DFT results

1. trigonal WTaS2Se2 [P3m1, No. 156]: r2SCAN+D3(BJ) density of states within about 0.4 eV of the Fermi level 0.350 states/eV per atom
2. rhombohedral GaIn4Sb5 [R3m, No. 160], neutral Sb vacancy defect (Vac_Sb) (site 2 of 5), supercell of 30 atoms: DFT (PBEsol) density of states within about 0.4 eV of the Fermi level 0.233 states/eV per atom
3. monoclinic Ni4Pt2RuCoSi8 [Cm, No. 8]: MS2 density of states within about 0.4 eV of the Fermi level 0.317 states/eV per atom
4. TiNb3Co8 [P-4m2]: DFT (PBEsol) density of states within about 0.4 eV of the Fermi level 1.472 states/eV per atom
5. orthorhombic BiGaSrBa5O2 [Pmm2, No. 25]: DFT (PBE) density of states within about 0.4 eV of the Fermi level 0.422 states/eV per atom
6. tetragonal BiInCa4 [P4mm, No. 99], Hf substitutional on Ca (Hf_Ca) (next to 1 Bi, 8 Ca and 4 In), substitution level 1/16: rSCAN (remark: doubtful) density of states within about 0.4 eV of the Fermi level 0.732 states/eV per atom
7. tetragonal MoReO6 [P4mm, No. 99]: r2SCAN+rVV10 density of states within about 0.4 eV of the Fermi level 0.175 states/eV per atom
8. tetragonal Si2GeC [P-4m2, No. 115]: DFT-LDA density of states within about 0.4 eV of the Fermi level 0.198 states/eV per atom
9. trigonal Bi3Ga2In [P3m1, No. 156], Sn substitutional on Ga (Sn_Ga) (site 1 of 2), 25% Sn doping: WC density of states within about 0.4 eV of the Fermi level 0.254 states/eV per atom
10. hexagonal ZrHf [P-6m2, No. 187], neutral Hf antisite on the Zr site (Hf_Zr), supercell of 36 atoms: optB88-vdW density of states within about 0.4 eV of the Fermi level 0.995 states/eV per atom
11. L10 ZnNi: DFT (PBEsol) density of states within about 0.4 eV of the Fermi level 0.363 states/eV per atom
12. C15 Co2Ta: DFT (PBE) density of states within about 0.4 eV of the Fermi level 1.447 states/eV per atom, spin polarisation near the Fermi level -14.23 %, largest spin moment on one atom 0.386 μB
13. tetragonal Sn4NiCo [P4/mmm, No. 123]: DFT-LDA density of states within about 0.4 eV of the Fermi level 0.430 states/eV per atom
14. tetragonal NbTi3ZrN5 [I4mm, No. 107], S substitutional on N (S_N) (next to 1 Nb and 5 Ti), 20% S doping: LDA (VWN) density of states within about 0.4 eV of the Fermi level 0.423 states/eV per atom
15. hexagonal close-packed Zr, (10-10) slab, thickness t = 8.3 Å: DFT (PBE) density of states within about 0.4 eV of the Fermi level 1.679 states/eV per atom
16. hexagonal ZrHfC2 [P-6m2, No. 187]: DFT (PBEsol) (remark: doubtful) density of states within about 0.4 eV of the Fermi level 0.163 states/eV per atom
17. moncheite (PtTe2): DFT-LDA density of states within about 0.4 eV of the Fermi level 0.385 states/eV per atom
18. tetragonal Al2CuCo [P4/mmm, No. 123], Ru substitutional on Co (Ru_Co), 12.5% Ru doping: vdW-DF-cx density of states within about 0.4 eV of the Fermi level 0.449 states/eV per atom, spin polarisation near the Fermi level -0.03 %, net spin moment of the cell 0.167 μB, largest spin moment on one atom 0.029 μB
19. tetragonal Ir2BaP2 [I4/mmm, No. 139]: DFT (PBEsol) density of states within about 0.4 eV of the Fermi level 0.457 states/eV per atom
20. rhombohedral SnSiGe2 [R3m, No. 160], neutral interstitial Ge (Ge_i), supercell of 28 atoms: rSCAN density of states within about 0.4 eV of the Fermi level 0.126 states/eV per atom
21. Al, substitutional Hg impurity (Hg_Al), substitution level 1/27: r2SCAN+D4 density of states within about 0.4 eV of the Fermi level 0.355 states/eV per atom
22. monoclinic WTaSi4 [C2/m, No. 12], neutral Si antisite on the W site (Si_W), supercell of 36 atoms: r2SCAN+SOC density of states within about 0.4 eV of the Fermi level 0.213 states/eV per atom
23. nickeline (NiAs) [P63/mmc], (11-20) surface, 7.2 Å film: DFT (PBE) density of states within about 0.4 eV of the Fermi level 0.595 states/eV per atom
24. Ca2Y2CAs2 [P-6m2], neutral H interstitial, 28-atom cell: DFT (r2SCAN) (remark: doubtful: the average over energy may be far from the value at the Fermi level itself, and can even change the other way) density of states within about 0.4 eV of the Fermi level 0.154 states/eV per atom
25. monoclinic TiZr3Te8 [P2/m, No. 10]: optB88-vdW (remark: doubtful: the average over energy may be far from the value at the Fermi level itself, and can even change the other way) density of states within about 0.4 eV of the Fermi level 0.354 states/eV per atom
26. orthorhombic Hf3C2N [Immm, No. 71], neutral N vacancy defect (Vac_N), supercell of 30 atoms: DFT (PBEsol) density of states within about 0.4 eV of the Fermi level 0.191 states/eV per atom
27. tetragonal Cr2ThSi2 [I4/mmm, No. 139], neutral interstitial Cr (Cr_i), supercell of 25 atoms: DFT (r2SCAN) (remark: doubtful) density of states within about 0.4 eV of the Fermi level 0.514 states/eV per atom, spin polarisation near the Fermi level -2.66 %, net spin moment of the cell 0.586 μB, largest spin moment on one atom 2.678 μB
28. CsCl-type ZnLa [Pm-3m, No. 221], Gd substitutional on La (Gd_La), substitution level 1/16: DFT (r2SCAN) density of states within about 0.4 eV of the Fermi level 0.877 states/eV per atom, spin polarisation near the Fermi level 0.07 %, net spin moment of the cell 7.216 μB, largest spin moment on one atom 7.371 μB
29. hexagonal CuSrP [P63/mmc, No. 194], neutral P vacancy defect (Vac_P), supercell of 24 atoms: DFT (PBE) density of states within about 0.4 eV of the Fermi level 0.250 states/eV per atom
30. orthorhombic Ti3TaSi4 [Pmmm, No. 47], As substitutional on Si (As_Si) (site 2 of 2), 25% As doping: DFT-LDA density of states within about 0.4 eV of the Fermi level 0.561 states/eV per atom
31. InNb2C MAX phase [P63/mmc, No. 194]: DFT (PBE) density of states within about 0.4 eV of the Fermi level 0.452 states/eV per atom
32. orthorhombic Ti7HfN4 [Amm2, No. 38], neutral N vacancy defect (Vac_N) (site 1 of 3), supercell of 24 atoms: DFT (PBEsol) density of states within about 0.4 eV of the Fermi level 0.624 states/eV per atom